Computed values

C8H17NSSi (P-1, #2) by r²SCAN+rVV10 shifted to the HSE06 gap -> RI at 589 nm (46° from the c axis) 1.63, n(589 nm) at 46° from the b axis 1.73, n(589 nm) at 52° from the b axis 1.80